Computed values

wurtzite GaN (P63mc), F on N's site next to In on Ga's site, charge +2 by r²SCAN -> Bader charge of N (mean over 3 atoms 2.6 Å from the defect's centre) -1.58 e, Bader charge of Ga (mean over 2 atoms 2.7 Å from the defect's centre) 1.62 e, Bader charge of Ga (one atom 2.8 Å from the defect's centre) 1.61 e, Bader charge of N (one atom 3.0 Å from the defect's centre) -1.61 e, Bader charge of N (mean over 4 atoms 3.3 Å from the defect's centre) -1.60 e, Bader charge of N (mean over 2 atoms 3.8 Å from the defect's centre) -1.60 e
bare AlN(101̄0) surface, surface N atom (bonded to 3 Al, and to Ta of the adsorbate; 0.1 Å above the adsorbate-free surface's top heavy atom; one of 2 alike) beside intact adsorbed TaCl5, θ = 1.08 nm⁻² by r2SCAN on r2SCAN+rVV10 geometries (remark: partly dissociated, with a bond stretched by over 18%; at best metastable, as a reacted form is lower) -> Bader charge of N (ground state) -2.04 e, Bader charge of N (with the core hole, counting its charge) -1.61 e
α-cristobalite SiO₂(101) surface with 4.9 single silanol groups per nm², N atom (in a molecule with no bond to the surface; bonded to 2 H and N; accepting an H bond from O) of intact adsorbed tBuNHNH2, θ = 0.61 nm⁻² by r2SCAN on r2SCAN+rVV10 geometries -> Bader charge of N (ground state) -0.82 e, Bader charge of N (with the core hole, counting its charge) -0.94 e, adsorbate's gain of Bader electrons with the core hole (which overstates the charge transfer) 0.12
(0001) face of beta-Si₃N₄ bearing 6.0 NH₂ and 6.0 NH species per square nanometre, N atom (in Cl3H3N2W; bonded to 2 H and N; accepting an H bond from N, donating an H bond to Cl) of the adsorbed product of the step N-WCl4* + N2H4 → N-WCl3(NHNH2)* + HCl (earlier: WCl5 binds at N-H and loses Cl as HCl), θ = 0.67 nm⁻² by r2SCAN on r2SCAN+rVV10 geometries (remark: the product may have lower forms) -> Bader charge of N (ground state) -0.80 e, Bader charge of N (with the core hole, counting its charge) -0.94 e, adsorbate's gain of Bader electrons with the core hole (which overstates the charge transfer) 0.20